compound & symmetry & functional & bulk modulus [GPa] \\
\hline
monoclinic copper zinc gallium selenide CuZnGaSe3 & Cm & DFT (r2SCAN) & 67 \\